First-principles data

When CsInTe₂ [I-4m2] is calculated with PBEsol, the E_f is -0.7 eV per atom.

When Y₂GaAlC [P4/mmm] is calculated with HSE06, the V/N is 19 Å^3/atom.

When Ti2VSi3 [Amm2] is calculated with r2SCAN, the lattice parameter along the a axis is 3.562 angstrom, the cell parameter along the b axis is 3.744 angstrom, the c lattice constant is 12.46 angstrom, the density is 4.614 g/cm^3, the nearest-neighbor distance averaged over all atoms is 2.589 angstrom and the shortest Ti–neighbor distance in the first coordination shell is 2.584 angstrom.

When Sr2ThLi2S5 [C2/m] is calculated with SG4 (remark: without LO-TO splitting), the ω_max(Γ) is 411 cm⁻¹.

We ran r2SCAN on MgMnC₂O₆ [R-3] and found that its lowest zone-center optical phonon frequency (negative if imaginary) is 177.6 cm⁻¹.

As measured, Y6WO12 (R-3) has a formation enthalpy of -6694 kJ/mol, or -3.6515 eV/atom. When Y₆WO₁₂ [R-3] is calculated with WC (remark: doubtful: it includes the strain energy of another functional's geometry), the E_f is -3.4 eV per atom.

When TiNb₂Al₉ [Fmmm] is calculated with LDA (VWN), the average DOS within approximately ±0.4 eV of the Fermi level is 0.288 states/eV per atom.

When LiNbO3-type LiTaO₃ (uniaxially strained by -1.5% along [0001]) is calculated with PBEsol, the strain energy Es is 1.656 meV per atom and the uniaxial stress σ (positive in tension) is -3.344 GPa.

We ran PBEsol on Zn₃SeTeS [Cc] and found that its V/N is 23 Å^3/atom.

We ran PBEsol+SOC on MgMoF₆ [R-3] and found that its computed electronic band gap is 0.0 eV.

When Mo₄AuC₂As [P-6m2] is calculated with PBEsol, the E_f is -0.1 eV per atom.

When Pb₂NH [P-3m1] is calculated with PET-MAD-S 1.6 (machine-learned potential), the E_f is 0.5 eV per atom.

When WMo3S8 [P-6m2] (+2.25% shear strain between [1-100] and [0001]) is calculated with r2SCAN+D3(BJ), the lowest zone-center optical phonon frequency (negative if imaginary) is 17.14 cm⁻¹.

We ran PBEsol on NaCu2 [Fd-3m] and found that its average DOS within approximately ±0.2 eV of the Fermi level is 0.269 states/eV per atom, its VRH shear modulus G is 37.75 GPa, its polycrystalline Young's modulus (Hill) is 96.21 GPa, its elastic modulus C11 is 114.9 GPa, its elastic modulus C12 is 49.11 GPa and its elastic modulus C44 is 41.38 GPa.

When HfNb [Cmmm] is calculated with PBEsol, the V/N is 19 Å^3/atom.

When Mg₃CdTeS₃ [R3m] is calculated with PBEsol, the polycrystalline longitudinal elastic wave velocity vl is 4.663 km s⁻¹, the transverse acoustic velocity vT in polycrystalline form is 2.178 km s⁻¹ and the Debye temperature from elastic wave velocities is 248.3 K.